Compound & Symmetry & Theory & Average of the 10 shortest interatomic distances from the Hf site [Å] \\
\hline
TiHfMoSi6 & P2 & r²SCAN & 2.712 \\